DFT results

At the HSE06 ΔSCF on r2SCAN+rVV10 geometries level, a Cl atom (in C3H9ClSbSeSi; bonded to Sb) of the adsorbed product of the step O-SbCl2* + Se(SiMe3)2 → O-SbCl(Se(SiMe3))* + SiMe3Cl (earlier: SbCl3 binds at O-H and loses Cl as HCl) on (101)-oriented α-cristobalite SiO2 with a single-silanol surface concentration of 4.9 × 10¹⁴ cm⁻² (coverage 0.61 per nm²) (remark: its lab check passed, but had no case like this; the product may have lower forms; less sure, as electrons probably drifted into a level that the hole pulls down) shows a core-level Cl 2p3/2 binding energy (from the vacuum level of the adsorbate-free surface, calibrated to one measured line) of 204.43 eV. At the r2SCAN ΔSCF on r2SCAN+rVV10 geometries level, a Cl atom (in Cl2Si; bonded to Si; one of 2 alike) of the adsorbed product of the step SiCl3* → SiCl2* + Cl* (earlier: Si2Cl6 dissociates at its bond to SiCl3; SiCl3 = trichlorosilyl) on bare (100)-oriented silicon surface with asymmetric dimers in a primitive (2×2) pattern (coverage 0.85 per nm²) (remark: its lab check passed, but had no case like this; the product may have lower forms) shows a core-level Cl 2p3/2 binding energy (from the vacuum level of the adsorbate-free surface, calibrated to one measured line) of 204.23 eV. According to HSE06 ΔSCF on r2SCAN+rVV10 geometries, a Cl atom (bonded to Al; accepting an H bond from O; Cl-Al 2.19 Å; one of 3 alike) of intact adsorbed Al2Cl6 on hydroxylated α-Al2O3(0001) termination with 15.3 μ-OH/nm² (coverage 0.73 per nm²) (remark: its lab check passed, but had no case like this; partly dissociated, with a bond stretched by over 18%) has a core-level Cl 2p3/2 binding energy (from the vacuum level of the adsorbate-free surface, calibrated to one measured line) of 202.10 eV. At the r2SCAN ΔSCF on r2SCAN+rVV10 geometries level, a Cl atom (bonded to W, and to Ru of the surface) of intact adsorbed WOCl4 on Ru(0001), with a quarter layer of O in hcp hollows (2×2) (coverage 0.99 per nm²) (remark: its lab check passed, but had no case like this; at best metastable, as a reacted form is lower) shows a core-level Cl 2p3/2 binding energy (from the Fermi level, calibrated to one measured line) of 198.08 eV. At the r2SCAN ΔSCF on r2SCAN+rVV10 geometries level, a Cl atom (bonded to Zr; accepting an H bond from O; one of 4 alike) of intact adsorbed ZrCl4 on AlN(0001) with 75% OH and 25% H2O on the top-layer Al sites (coverage 1.00 per nm²) (remark: its lab check passed, but had no case like this; the slab has an unscreened polarization field; the surface is metastable, as it has a lower form; partly dissociated, with a bond stretched by over 18%; the slab's own field lowers the top's lines by roughly 0.55 eV against the substrate's; a bond of the surface opens) shows a core-level Cl 2p3/2 binding energy (from the vacuum level of the adsorbate-free surface, calibrated to one measured line) of 202.72 eV. At the PBEsol ΔSCF on r2SCAN+rVV10 geometries level, a Cl atom (in Cl3H5HfN3Ti; bonded to Ti; accepting 2 H bonds from N) of the adsorbed product of the step Hf-N-H* + TiCl4 → Hf-N-TiCl3* + HCl (earlier: HfCl4 binds at N-H and loses Cl as HCl, then NH3 replaces the grafted group's Cl with NH2, releasing HCl (three times)) on β-Si3N4(0001) (6.0 NH2/nm², 6.0 NH/nm²) (coverage 0.67 per nm²) (remark: its lab check passed, but had no case like this; the product may have lower forms) shows a core-level Cl 2p3/2 binding energy (from the vacuum level of the adsorbate-free surface, calibrated to one measured line) of 201.36 eV. At the HSE06 ΔSCF on r2SCAN+rVV10 geometries level, a Cl atom (in Cl2Hf; bonded to Hf, and to Hf of the surface) of the adsorbed product of the step O-H* + O-HfCl3* → (O)2HfCl2* + HCl (earlier: HfCl4 binds at O-H and loses Cl as HCl) on non-crystalline HfO2 carrying 6.7 OH per nm² of surface (coverage 0.84 per nm²) (remark: its lab check passed, but had no case like this; one small patch, and a learned potential made the glass; the product may have lower forms) shows a core-level Cl 2p3/2 binding energy (from the vacuum level of the adsorbate-free surface, calibrated to one measured line) of 203.19 eV.